DFT results

[DFT (PBEsol)] wurtzite GaN (P63mc): wavenumber of the lowest-lying optical phonon at the Brillouin zone centre (negative if imaginary) = 137.9 1/cm, ⟨ε∞⟩ = 5.839, long-wavelength index of refraction (isotropic average) = 2.417 [observed: electronic permittivity 5.35, refractive index 2.33]
[PET-OMAD-S+D3(BJ) (machine-learned potential)] BiSbTe3, ultrathin sheet: wavenumber of the lowest-lying optical phonon at the Brillouin zone centre (negative if imaginary) = 42.50 1/cm
[DFT (PBEsol)] Ca2H3NO6 (P-62m): wavenumber of the lowest-lying optical phonon at the Brillouin zone centre (negative if imaginary) = 12.11 1/cm, ⟨ε∞⟩ = 3.075, long-wavelength index of refraction (isotropic average) = 1.754, refractive index difference ne − no = -0.117
[DFT (PBEsol)] AlGa2LuO6 (R3): wavenumber of the lowest-lying optical phonon at the Brillouin zone centre (negative if imaginary) = 139.1 1/cm, ⟨ε∞⟩ = 4.197, long-wavelength index of refraction (isotropic average) = 2.049, refractive index difference ne − no = -0.040
[DFT (PBEsol)] PtO2, sheet, -0.8% biaxial strain in its plane: wavenumber of the lowest-lying optical phonon at the Brillouin zone centre (negative if imaginary) = 503.4 1/cm
[DFT-LDA] ordered Hf0.5Zr0.5SiO4 (I-4m2), +3% biaxial strain in the (001) plane: wavenumber of the lowest-lying optical phonon at the Brillouin zone centre (negative if imaginary) = 158.1 1/cm
[DFT-LDA] In2AlAs2Sb (P3m1), at 1 GPa: wavenumber of the lowest-lying optical phonon at the Brillouin zone centre (negative if imaginary) = 33.49 1/cm
[DFT (PBE)] CuO2Zn (P-4m2): wavenumber of the lowest-lying optical phonon at the Brillouin zone centre (negative if imaginary) = 105.3 1/cm
[MACE-MPA-0 (machine-learned potential)] CaZnAsI (Pmm2): wavenumber of the lowest-lying optical phonon at the Brillouin zone centre (negative if imaginary) = 15.42 1/cm
[PET-OMAD-S (machine-learned potential)] PtSe2, ultrathin sheet, +1% uniaxial strain in its plane, at right angles to a shortest lattice vector, other dimensions held: wavenumber of the lowest-lying optical phonon at the Brillouin zone centre (negative if imaginary) = 177.2 1/cm
[GFN1-xTB (tight binding)] Si2Sn (I-4m2), +0.8% biaxial strain in the (110) plane: wavenumber of the lowest-lying optical phonon at the Brillouin zone centre (negative if imaginary) = 38.27 1/cm
[SevenNet-0 (machine-learned potential)] CaMoO6Pb2 (Fm-3m), on the lattice of Ba2CaMoO6: wavenumber of the lowest-lying optical phonon at the Brillouin zone centre (negative if imaginary) = -186.7 1/cm